formula, space group, theory, ΔEf [eV/atom]
NdHfGeTaO₈, "C2, No. 5", r²SCAN, -3.12
Ca₂BeZn₃P₄, "C2/m, No. 12", r²SCAN, -0.84
Th₂Tc₂FeCoSi₄, "Ibam, No. 72", r²SCAN, -0.66
CuAu-ordered copper gallium sulfide, -, r2SCAN+rVV10, -0.70
CaCoGe₃, "Pm3̄n, No. 223", r²SCAN, -0.33
ErOF, P21/c, r²SCAN, -4.29
AcPd₂, "Cmcm, No. 63", r²SCAN, -0.81
ordered Ba₀.₅Sr₁.₅TiO₄, "P4mm, No. 99", HSE, -3.13